F₆H₃OP [No. 2] / r2SCAN+rVV10 / distance between the nearest hydrogen and oxygen atoms 0.99 Å / distance between the nearest phosphorus and fluorine atoms 1.59 Å / distance between the nearest hydrogen and fluorine atoms 1.63 Å
V2Pd6Au [C2/m] / DFT (r2SCAN) / distance between the nearest vanadium and palladium atoms 2.68 Å / distance between the nearest palladium and gold atoms 2.74 Å / closest Pd–Pd contact distance 2.74 Å
NiPt [No. 187] / DFT (r2SCAN) / distance between the nearest nickel and platinum atoms 2.61 Å
F₉HgLi₂Rb₃ [No. 164] / DFT (r2SCAN) / distance between the nearest lithium and fluorine atoms 1.86 Å / distance between the nearest mercury and fluorine atoms 2.08 Å / distance between the nearest rubidium and fluorine atoms 2.88 Å
CuNb₂Pt₉ [No. 123] / DFT (r2SCAN) / distance between the nearest niobium and platinum atoms 2.69 Å / distance between the nearest platinum and copper atoms 2.77 Å / closest Pt–Pt contact distance 2.77 Å
AuHf₂Pt₉ [No. 123] / DFT (r2SCAN) / distance between the nearest hafnium and platinum atoms 2.76 Å / closest Pt–Pt contact distance 2.81 Å / distance between the nearest platinum and gold atoms 2.82 Å
Nb₂Se₆W [No. 12] / r2SCAN+rVV10 / distance between the nearest niobium and selenium atoms 2.49 Å / distance between the nearest tungsten and selenium atoms 2.59 Å
O₆Rb₂Se₂Zn [No. 166] / DFT (r2SCAN) / distance between the nearest selenium and oxygen atoms 1.70 Å / distance between the nearest zinc and oxygen atoms 2.16 Å / distance between the nearest rubidium and oxygen atoms 2.96 Å
Rb3NbS4 [Pnma] / r2SCAN+rVV10 / distance between the nearest niobium and sulfur atoms 2.27 Å / distance between the nearest rubidium and sulfur atoms 3.25 Å
AsAu₂Ba₆ [No. 58] / DFT (r2SCAN) / distance between the nearest barium and arsenic atoms 3.24 Å / distance between the nearest barium and gold atoms 3.32 Å
MgHf2Zr6 [P-6m2] / DFT (r2SCAN) / closest Zr–Zr contact distance 2.96 Å / distance between the nearest hafnium and zirconium atoms 3.08 Å / closest Mg–Mg contact distance 3.21 Å
AgCrS₂ [No. 160] / DFT (r2SCAN) / distance between the nearest chromium and sulfur atoms 2.39 Å / distance between the nearest silver and sulfur atoms 2.41 Å
K₂O₇W₂ [No. 14] / DFT (r2SCAN) / distance between the nearest tungsten and oxygen atoms 1.76 Å / distance between the nearest potassium and oxygen atoms 2.68 Å
As₃PS₃Sc₈ [No. 166] / DFT (r2SCAN) / distance between the nearest scandium and phosphorus atoms 2.59 Å / distance between the nearest scandium and sulfur atoms 2.64 Å / distance between the nearest scandium and arsenic atoms 2.66 Å
C₂ScV [No. 194] / DFT (r2SCAN) / closest C–C contact distance 1.59 Å / distance between the nearest vanadium and carbon atoms 2.05 Å / distance between the nearest scandium and carbon atoms 2.40 Å
AmCdO₇SbTi [No. 74] / DFT (r2SCAN) / distance between the nearest antimony and oxygen atoms 1.96 Å / distance between the nearest titanium and oxygen atoms 1.96 Å / distance between the nearest cadmium and oxygen atoms 2.18 Å / distance between the nearest americium and oxygen atoms 2.27 Å
CaCs₂Cu₃F₁₂ [No. 166] / DFT (r2SCAN) / distance between the nearest copper and fluorine atoms 1.88 Å / distance between the nearest calcium and fluorine atoms 2.25 Å / distance between the nearest cesium and fluorine atoms 3.09 Å
HoPr₂Rb₃Te₆ [No. 12] / r2SCAN+rVV10 / distance between the nearest holmium and tellurium atoms 3.10 Å / distance between the nearest praseodymium and tellurium atoms 3.20 Å / distance between the nearest rubidium and tellurium atoms 3.60 Å
C₁₄H₁₃BrF₄N₂O [No. 2] / r2SCAN+rVV10 / distance between the nearest carbon and bromine atoms 1.88 Å
RhRuV₂ [No. 12] / DFT (r2SCAN) / closest V–V contact distance 2.49 Å / distance between the nearest vanadium and rhodium atoms 2.60 Å / distance between the nearest vanadium and ruthenium atoms 2.61 Å
Ir₉NbZr₂ [No. 123] / DFT (r2SCAN) / closest Ir–Ir contact distance 2.74 Å / distance between the nearest niobium and iridium atoms 2.74 Å / distance between the nearest zirconium and iridium atoms 2.78 Å
C₃₀H₂₄Cl₂CuN₄O₂ [No. 2] / r2SCAN+rVV10 / distance between the nearest hydrogen and carbon atoms 1.08 Å / distance between the nearest carbon and oxygen atoms 1.22 Å / distance between the nearest nitrogen and carbon atoms 1.28 Å / closest C–C contact distance 1.38 Å / distance between the nearest nitrogen and copper atoms 1.99 Å / distance between the nearest copper and chlorine atoms 2.28 Å
NiPt₆Ru [No. 12] / DFT (r2SCAN) / distance between the nearest nickel and platinum atoms 2.72 Å / closest Pt–Pt contact distance 2.72 Å / distance between the nearest ruthenium and platinum atoms 2.75 Å
Ag₅Pd₂Sr₄ [No. 10] / DFT (r2SCAN) / closest Pd–Pd contact distance 2.67 Å / distance between the nearest palladium and silver atoms 2.73 Å / closest Ag–Ag contact distance 2.88 Å / distance between the nearest strontium and palladium atoms 3.09 Å / distance between the nearest strontium and silver atoms 3.22 Å